{"formula": "clean W(110)", "case": "reaction C6H5S* + H2 → PhSH + H* at a full inhibitor layer of benzenethiol (bound by PhSH → C6H5S* + ½ H2; 2.0 per nm²), supercell area 1.48 nm², p_gas = 10 Pa", "xc": "transition-state theory on optB88-vdW//r2SCAN+rVV10", "remark": "r2SCAN+rVV10 missed its lab check on layers' densities and losses; a lower path may exist; the loss may only thin the layer; the products lie above the transition state", "log10 of the net rate per site in s⁻¹ at 150 °C, ignoring competing reactions": -32.6, "log10 of the net rate per site in s⁻¹ at 250 °C, ignoring competing reactions": -23.6, "log10 of the net rate per site in s⁻¹ at 350 °C, ignoring competing reactions": -18.3, "log10 of the net rate per site in s⁻¹ at 450 °C, ignoring competing reactions": -14.5}
{"formula": "bare Cu(111)", "case": "reaction Co(iPr-amd)2 → C16H33CoN4* + H* (by C-H scission; Co(iPr-amd)2 = bis(N,N'-diisopropylacetamidinato)cobalt), 1.48 nm² cell, gas at 10 Pa", "xc": "transition-state theory on optB88-vdW//r2SCAN+rVV10", "remark": "r2SCAN+rVV10 missed its lab check on sticking probabilities; a lower, reacted state exists; assumes that the H is carried off; the adsorbed molecule has a nearly broken bond", "log10 of the net rate per site in s⁻¹ at 150 °C, ignoring competing reactions": 3.6, "log10 of the net rate per site in s⁻¹ at 250 °C, ignoring competing reactions": 4.0, "log10 of the net rate per site in s⁻¹ at 350 °C, ignoring competing reactions": 3.0, "log10 of the net rate per site in s⁻¹ at 450 °C, ignoring competing reactions": 1.8}
{"formula": "OH-terminated monoclinic HfO2(-111) (2.3 terminal and 2.3 bridging OH nm⁻²)", "case": "reaction HfCp(NMe2)3 → Hf(C5H5)(NMe2)2* + NMe2* (HfCp(NMe2)3 = (cyclopentadienyl)tris(dimethylamido)hafnium), supercell area 1.31 nm², p_gas = 10 Pa", "xc": "transition-state theory on ωB97M-V//r2SCAN+rVV10", "remark": "r2SCAN+rVV10 missed its lab check on sticking probabilities; the product can fall back, so it assumes a further step that takes 1 s; with estimated vibrations", "log10 of the net rate per site in s⁻¹ at 150 °C, ignoring competing reactions": 4.1, "log10 of the net rate per site in s⁻¹ at 250 °C, ignoring competing reactions": 3.9, "log10 of the net rate per site in s⁻¹ at 350 °C, ignoring competing reactions": 1.3, "log10 of the net rate per site in s⁻¹ at 450 °C, ignoring competing reactions": -1.4}
{"formula": "hydroxylated wz-ZnO(0001) slab with a bridging OH surface density of 5.6 nm⁻²", "case": "reaction MoCl5 → MoCl4* + Cl* at a full inhibitor layer of aniline (bound by aniline + OH* → C6H6N* + H2O; 4.9 per nm²), supercell area 1.44 nm², p_gas = 10 Pa", "xc": "transition-state theory on rev-vdW-DF2//r2SCAN+rVV10", "remark": "not checked against measurements; a structure isn't fully relaxed; from a constrained structure, not a true saddle; the adsorbed precursor is ionized, so this holds only at about one per cell; the final products' energy is unknown; the polar slab has an unscreened field; with estimated vibrations", "log10 of the net rate per site in s⁻¹ at 250 °C, ignoring competing reactions": -62.5, "log10 of the net rate per site in s⁻¹ at 400 °C, ignoring competing reactions": -48.7, "log10 of the net rate per site in s⁻¹ at 550 °C, ignoring competing reactions": -39.9}
{"formula": "wurtzite-type CoO(0001) surface with a bridging OH coverage of 5.7 nm⁻² (model of the native oxide of Co)", "case": "reaction EtOH → OEt* + H* (by O-H scission; EtOH = ethanol), supercell area 1.40 nm², p_gas = 10 Pa", "xc": "transition-state theory on r2SCAN+rVV10", "remark": "this method missed its lab check on sticking probabilities; includes a rearrangement of the surface; no saddle was found; the product can fall back, so it assumes a further step that takes 1 s", "log10 of the net rate per site in s⁻¹ at 150 °C, ignoring competing reactions": 2.0, "log10 of the net rate per site in s⁻¹ at 250 °C, ignoring competing reactions": -1.0, "log10 of the net rate per site in s⁻¹ at 350 °C, ignoring competing reactions": -2.9, "log10 of the net rate per site in s⁻¹ at 450 °C, ignoring competing reactions": -4.4}
{"formula": "clean Mo(110)", "case": "reaction AlCl3 → AlCl2* + Cl* at a full inhibitor layer of (dimethylamino)trimethylsilane (bound by SiMe3(NMe2) → SiC5H14N* + ½ H2; 2.0 per nm²), supercell area 1.54 nm², p_gas = 10 Pa", "xc": "transition-state theory on rev-vdW-DF2//r2SCAN+rVV10", "remark": "not checked against measurements; a higher saddle may lie on the way; other bonds change too; the inhibitors move aside, over an unknown barrier; with estimated vibrations", "log10 of the net rate per site in s⁻¹ at 150 °C, ignoring competing reactions": 4.3, "log10 of the net rate per site in s⁻¹ at 250 °C, ignoring competing reactions": 4.3, "log10 of the net rate per site in s⁻¹ at 350 °C, ignoring competing reactions": 4.3}
{"formula": "bare CoSi2(111), ending in a Si-Co-Si trilayer", "case": "reaction HfCl4 → HfCl3* + Cl* at a full inhibitor layer of (dimethylamino)trimethylsilane (bound by SiMe3(NMe2) → SiC5H14N* + H*; 2.7 per nm²), less one molecule per cell,, 1.10 nm² cell, gas at 10 Pa", "xc": "transition-state theory on r2SCAN+rVV10", "remark": "not checked against measurements; from a constrained structure, not a true saddle; the product can fall back, so it assumes a further step that takes 1 s; the top may be a constrained point on the way into the layer; with estimated vibrations", "log10 of the net rate per site in s⁻¹ at 150 °C, ignoring competing reactions": -0.7, "log10 of the net rate per site in s⁻¹ at 250 °C, ignoring competing reactions": -3.0, "log10 of the net rate per site in s⁻¹ at 350 °C, ignoring competing reactions": -4.6}
{"formula": "bare Ru(0001)", "case": "reaction [C2H3O2]* + Ru(acac)3 → acac* + [C2H3O2]Ru(acac)2* (Ru(acac)3 = tris(acetylacetonato)ruthenium) at a full inhibitor layer of acetic acid (bound by AcOH → C2H3O2* + ½ H2; 7.6 per nm²), less one molecule per cell,, 1.57 nm² cell, gas at 10 Pa", "xc": "transition-state theory on rev-vdW-DF2//r2SCAN+rVV10", "remark": "not checked against measurements; from a constrained structure, not a true saddle; its electronic state is in doubt; the final products' energy is unknown; with estimated vibrations", "log10 of the net rate per site in s⁻¹ at 150 °C, ignoring competing reactions": -68.2, "log10 of the net rate per site in s⁻¹ at 250 °C, ignoring competing reactions": -56.6, "log10 of the net rate per site in s⁻¹ at 350 °C, ignoring competing reactions": -48.6}
{"formula": "amorphous SiO2 with a methylated surface, used as a model of SiOCH, having 2.8 Si-CH3 and 1.4 OH per square nanometer", "case": "reaction O-[C3H9Si]* + SiH(NMe2)3 → O-SiH(NMe2)2* + [C3H9Si]NMe2 (SiH(NMe2)3 = tris(dimethylamino)silane) at a full inhibitor layer of (dimethylamino)trimethylsilane (bound by SiMe3(NMe2) + H* → SiC3H9* + C2H7N; 0.7 per nm²), supercell area 1.45 nm², p_gas = 10 Pa", "xc": "transition-state theory on ωB97M-V//r2SCAN+rVV10", "remark": "not checked against measurements; from a constrained structure, not a true saddle; one patch of a glass that a learned potential made; the slab may have a lower form; with estimated vibrations", "log10 of the net rate per site in s⁻¹ at 150 °C, ignoring competing reactions": -15.5, "log10 of the net rate per site in s⁻¹ at 250 °C, ignoring competing reactions": -13.2, "log10 of the net rate per site in s⁻¹ at 350 °C, ignoring competing reactions": -11.6}
{"formula": "Ge(100)-(2×1) with two H per dimer, one on each dimer atom", "case": "reaction Ge-H* + SiHCl3 → Ge-SiHCl2* + HCl, supercell area 1.28 nm², p_gas = 10 Pa", "xc": "transition-state theory on optB88-vdW//r2SCAN+rVV10", "remark": "r2SCAN+rVV10 missed its lab check on sticking probabilities; with estimated vibrations", "log10 of the net rate per site in s⁻¹ at 150 °C, ignoring competing reactions": -13.7, "log10 of the net rate per site in s⁻¹ at 250 °C, ignoring competing reactions": -11.0, "log10 of the net rate per site in s⁻¹ at 350 °C, ignoring competing reactions": -9.2, "log10 of the net rate per site in s⁻¹ at 450 °C, ignoring competing reactions": -7.8}
{"formula": "a-Al2O3 (7.2 OH/nm²)", "case": "reaction O-H* + Ru(EtCp)(dmpd) → O-Ru(dmpd)* + EtCpH (Ru(EtCp)(dmpd) = (2,4-dimethylpentadienyl)(ethylcyclopentadienyl)ruthenium), supercell area 1.11 nm², p_gas = 10 Pa", "xc": "transition-state theory on rev-vdW-DF2//r2SCAN+rVV10", "remark": "this method missed its lab check on sticking probabilities; crowded by its periodic images; one patch of a glass that a learned potential made; the slab has a lower form", "log10 of the net rate per site in s⁻¹ at 150 °C, ignoring competing reactions": -13.1, "log10 of the net rate per site in s⁻¹ at 250 °C, ignoring competing reactions": -9.8, "log10 of the net rate per site in s⁻¹ at 350 °C, ignoring competing reactions": -7.6, "log10 of the net rate per site in s⁻¹ at 450 °C, ignoring competing reactions": -6.2}
{"formula": "bare TiN(100)", "case": "reaction Si2Cl6 → SiCl3* + SiCl3* at a full inhibitor layer of aniline (bound by aniline → C6H6N* + ½ H2; 4.5 per nm²), 1.78 nm² cell, gas at 10 Pa", "xc": "transition-state theory on rev-vdW-DF2//r2SCAN+rVV10", "remark": "not checked against measurements; a higher saddle may lie on the way; a product has no bond to the surface, and might desorb; its electronic state is in doubt; other bonds change too; the inhibitors move aside, over an unknown barrier; the product can fall back, so it assumes a further step that takes 1 s; with estimated vibrations", "log10 of the net rate per site in s⁻¹ at 250 °C, ignoring competing reactions": -38.6, "log10 of the net rate per site in s⁻¹ at 400 °C, ignoring competing reactions": -33.1, "log10 of the net rate per site in s⁻¹ at 550 °C, ignoring competing reactions": -29.6}
{"formula": "clean Co(0001)", "case": "reaction [C4H9O3P]H* + Ru(EtCp)2 → [C4H9O3P]Ru(EtCp)* + EtCpH (Ru(EtCp)2 = bis(ethylcyclopentadienyl)ruthenium) at a full inhibitor layer of butylphosphonic acid (bound by BuPO3H2 → PC4H10O3* + ½ H2; 5.4 per nm²), less one molecule per cell,, supercell area 1.47 nm², p_gas = 10 Pa", "xc": "transition-state theory on r2SCAN+rVV10", "remark": "not checked against measurements; from a constrained structure, not a true saddle; the final products' energy is unknown; with estimated vibrations", "log10 of the net rate per site in s⁻¹ at 150 °C, ignoring competing reactions": -38.4, "log10 of the net rate per site in s⁻¹ at 250 °C, ignoring competing reactions": -31.3, "log10 of the net rate per site in s⁻¹ at 350 °C, ignoring competing reactions": -26.5}
{"formula": "bare W-terminated WC(0001)", "case": "reaction Ru(tmm)(CO)3 → Ru(tmm)(CO)2* + CO* (Ru(tmm)(CO)3 = tricarbonyl(trimethylenemethane)ruthenium), supercell area 0.88 nm², p_gas = 10 Pa", "xc": "transition-state theory on r2SCAN+rVV10", "remark": "this method missed its lab check on sticking probabilities; a lower path may exist; the adsorbed molecule has a nearly broken bond; the product can fall back, so it assumes a further step that takes 1 s", "log10 of the net rate per site in s⁻¹ at 150 °C, ignoring competing reactions": -3.0, "log10 of the net rate per site in s⁻¹ at 250 °C, ignoring competing reactions": -2.3, "log10 of the net rate per site in s⁻¹ at 350 °C, ignoring competing reactions": -1.8, "log10 of the net rate per site in s⁻¹ at 450 °C, ignoring competing reactions": -1.4}
{"formula": "bare C54-TiSi2(001) slab", "case": "reaction Ru(acac)3 → C15H20O6Ru* + H* (by C-H scission; Ru(acac)3 = tris(acetylacetonato)ruthenium), supercell area 1.57 nm², p_gas = 10 Pa", "xc": "transition-state theory on optB88-vdW//r2SCAN+rVV10", "remark": "r2SCAN+rVV10 missed its lab check on sticking probabilities; assumes that the H is carried off; crowded by its periodic images; other bonds change too; the adsorbed molecule has a nearly broken bond; the slab has a lower form", "log10 of the net rate per site in s⁻¹ at 150 °C, ignoring competing reactions": 1.7, "log10 of the net rate per site in s⁻¹ at 250 °C, ignoring competing reactions": 3.6, "log10 of the net rate per site in s⁻¹ at 350 °C, ignoring competing reactions": 4.0, "log10 of the net rate per site in s⁻¹ at 450 °C, ignoring competing reactions": 4.0}
{"formula": "amorphous MoO3 surface bearing 4.1 OH groups per square nanometer, a model of the native oxide on Mo metal", "case": "reaction C6H11* + H2O → C6H12O + H* at a full inhibitor layer of 3-hexyne (bound by hexyne + H* → C6H11*; 2.7 per nm²), supercell area 1.46 nm², p_gas = 10 Pa", "xc": "transition-state theory on optB88-vdW//r2SCAN+rVV10", "remark": "r2SCAN+rVV10 missed its lab check on layers' densities and losses; a higher saddle may lie on the way; an unconfirmed saddle; one patch of a glass that a learned potential made; the loss may only thin the layer; with estimated vibrations", "log10 of the net rate per site in s⁻¹ at 150 °C, ignoring competing reactions": -9.7, "log10 of the net rate per site in s⁻¹ at 250 °C, ignoring competing reactions": -7.7, "log10 of the net rate per site in s⁻¹ at 350 °C, ignoring competing reactions": -6.2, "log10 of the net rate per site in s⁻¹ at 450 °C, ignoring competing reactions": -5.2}
{"formula": "hexagonal La2O3(0001) surface with a hydroxyl density of 10.0 OH/nm²", "case": "reaction O-H* + Hf(NMe2)4 → O-Hf(NMe2)3* + HNMe2 (Hf(NMe2)4 = tetrakis(dimethylamido)hafnium) at a full inhibitor layer of aniline (bound by aniline + OH* → C6H6N* + H2O; 3.3 per nm²), supercell area 1.20 nm², p_gas = 10 Pa", "xc": "transition-state theory on r2SCAN+rVV10", "remark": "not checked against measurements; a higher saddle may lie on the way; a product has no bond to the surface, and might desorb; a surface atom is drawn up, over an unknown barrier; an unconfirmed saddle; the separated products may be too high; the slab has a lower form; the surface has many forms, and lower ones may exist; with estimated vibrations", "log10 of the net rate per site in s⁻¹ at 150 °C, ignoring competing reactions": -24.7, "log10 of the net rate per site in s⁻¹ at 250 °C, ignoring competing reactions": -21.0, "log10 of the net rate per site in s⁻¹ at 350 °C, ignoring competing reactions": -18.8}
{"formula": "clean NiAl(110)", "case": "reaction Ru(EtCp)2 → Ru(EtCp)* + EtCp* (Ru(EtCp)2 = bis(ethylcyclopentadienyl)ruthenium), supercell area 0.92 nm², p_gas = 10 Pa", "xc": "transition-state theory on optB88-vdW//r2SCAN+rVV10", "remark": "r2SCAN+rVV10 missed its lab check on sticking probabilities; a lower path may exist; crowded by its periodic images; the product can fall back, so it assumes a further step that takes 1 s; with estimated vibrations", "log10 of the net rate per site in s⁻¹ at 150 °C, ignoring competing reactions": -9.9, "log10 of the net rate per site in s⁻¹ at 250 °C, ignoring competing reactions": -9.6, "log10 of the net rate per site in s⁻¹ at 350 °C, ignoring competing reactions": -10.2, "log10 of the net rate per site in s⁻¹ at 450 °C, ignoring competing reactions": -10.6}
{"formula": "amorphous WO3 with 4.1 OH per nm² (a model of tungsten's native oxide), carrying the product of O-H* + Ru(acac)3 → O-Ru(acac)2* + Hacac", "case": "reaction Ru(acac)2* + H2 → RuH(acac)* + Hacac, supercell area 1.46 nm², p_gas = 10 Pa", "xc": "transition-state theory on rev-vdW-DF2//r2SCAN+rVV10", "remark": "not checked against measurements; an approximate top, which may be no true saddle; an unconfirmed saddle; one patch of a glass that a learned potential made; the precursor's own reaction is doubtful; with estimated vibrations", "log10 of the net rate per site in s⁻¹ at 150 °C, ignoring competing reactions": -14.3, "log10 of the net rate per site in s⁻¹ at 250 °C, ignoring competing reactions": -11.0, "log10 of the net rate per site in s⁻¹ at 350 °C, ignoring competing reactions": -8.7, "log10 of the net rate per site in s⁻¹ at 450 °C, ignoring competing reactions": -7.0}
{"formula": "a-Si3N4 with 4.3 NH2/nm² and 4.3 NH/nm²", "case": "reaction [C8H17O3P]H* + HfCp(NMe2)3 → [C8H17O3P]Hf(C5H5)(NMe2)2* + HNMe2 (HfCp(NMe2)3 = (cyclopentadienyl)tris(dimethylamido)hafnium) at a full inhibitor layer of octylphosphonic acid (bound by OctPO3H2 + NH2* → PC8H18O3* + NH3; 4.3 per nm²), less one molecule per cell,, supercell area 1.16 nm², p_gas = 10 Pa", "xc": "transition-state theory on r2SCAN+rVV10", "remark": "not checked against measurements; its edge-sharing tetrahedra may be unusually reactive; one patch of a glass that a learned potential made; the reference layer relaxed to a lower form; the slab has a lower form; with estimated vibrations", "log10 of the net rate per site in s⁻¹ at 150 °C, ignoring competing reactions": -17.4, "log10 of the net rate per site in s⁻¹ at 250 °C, ignoring competing reactions": -15.3, "log10 of the net rate per site in s⁻¹ at 350 °C, ignoring competing reactions": -13.8}
{"formula": "NH2- and H-passivated Si(100)-(2×1) with one of each on every dimer and the NH2 groups lined up on a single side of the row", "case": "reaction Si-H* + Ru(tmm)(CO)3 → Si-Ru(CO)3(tmm·H)* (Ru(tmm)(CO)3 = tricarbonyl(trimethylenemethane)ruthenium) at a full inhibitor layer of butanethiol (bound by BuSH + NH2* → C4H9S* + NH3; 3.4 per nm²), less one molecule per cell,, supercell area 1.18 nm², p_gas = 10 Pa", "xc": "transition-state theory on rev-vdW-DF2//r2SCAN+rVV10", "remark": "not checked against measurements; its electronic state is in doubt; the product can fall back, so it assumes a further step that takes 1 s; with estimated vibrations", "log10 of the net rate per site in s⁻¹ at 150 °C, ignoring competing reactions": -15.1, "log10 of the net rate per site in s⁻¹ at 250 °C, ignoring competing reactions": -14.3, "log10 of the net rate per site in s⁻¹ at 350 °C, ignoring competing reactions": -14.3}
{"formula": "Si0.5Ge0.5(100)-(2×1), with one H on each dimer atom", "case": "reaction GeCl4 → GeCl3* + Cl* (opening one of the surface's Si-Ge bonds), 1.22 nm² cell, gas at 10 Pa", "xc": "transition-state theory on rev-vdW-DF2//r2SCAN+rVV10", "remark": "this method missed its lab check on sticking probabilities; a lower path may exist; an upper limit; one random arrangement of the alloy; other bonds change too; the product can fall back, so it assumes a further step that takes 1 s; the product may have a lower form; with estimated vibrations", "log10 of the net rate per site in s⁻¹ at 150 °C, ignoring competing reactions": -14.8, "log10 of the net rate per site in s⁻¹ at 250 °C, ignoring competing reactions": -14.4, "log10 of the net rate per site in s⁻¹ at 350 °C, ignoring competing reactions": -14.0, "log10 of the net rate per site in s⁻¹ at 450 °C, ignoring competing reactions": -13.8}
{"formula": "clean Rh(111)", "case": "reaction MoCl5 → MoCl4* + Cl* at a full inhibitor layer of aniline (bound by aniline → C6H6N* + ½ H2; 3.0 per nm²), less one molecule per cell,, supercell area 0.99 nm², p_gas = 10 Pa", "xc": "transition-state theory on rev-vdW-DF2//r2SCAN+rVV10", "remark": "not checked against measurements; its electronic state is in doubt; other bonds change too; r2SCAN+rVV10's magnetism here may be an artefact; the inhibitors move aside, over an unknown barrier; the product can fall back, so it assumes a further step that takes 1 s; with estimated vibrations", "log10 of the net rate per site in s⁻¹ at 250 °C, ignoring competing reactions": 3.9, "log10 of the net rate per site in s⁻¹ at 400 °C, ignoring competing reactions": 3.4, "log10 of the net rate per site in s⁻¹ at 550 °C, ignoring competing reactions": 2.8}